{"formula": "Si0.5Ge0.5(100)-(2×1), with one H on each dimer atom", "case": "recoil ejection of GeH from the surface, kick along the outward normal to the group GeH as a whole, which has 2 Ge-Ge and 1 Ge-Si bonds to the surface and whose Ge lies 1.45 Å below the highest atom, 1.22 nm² cell at 0 K, one trajectory after a recoil of 8.735 eV", "xc": "r2SCAN molecular dynamics", "peak restoring force on the GeH group [eV/Å]": 4.08, "increase in GeH height at maximum force F_max [Å]": 1.09, "angle of departure from the surface normal as the recoiling GeH comes clear [°]": 59, "E_∥ of GeH as it clears the surface [eV]": 0.85, "rovibrational kinetic energy of GeH as it clears the surface [eV]": 0.43, "kinetic energy of the substrate when the GeH group clears the surface [eV]": 0.79}